Simulation summary

Formula & Case & Theory & Remark & O K-edge absorption intensity at the top of peak 1 of 3 (as a cross section) [Mb] & Maximum cross-section σ_max of O K-edge absorption peak 2 of 3 [Mb] & σ_peak (O K-edge XAS, peak 3 of 3) [Mb] \\
\hline
amorphous In-Zn oxide (In:Zn = 1:2) & O atom (neighbours Zn at 1.96 Å (which has 4 O), Zn at 1.99 Å (4 O), In at 2.20 Å (5 O), In at 2.26 Å (6 O)), defect-free, quenched sample 2, 1 eV broadening, energy scale calibrated to ZnO's measured peak & r²SCAN with a full core hole & not checked against measurements; a learned potential made the glass & 0.96 & 0.55 & 0.40 \\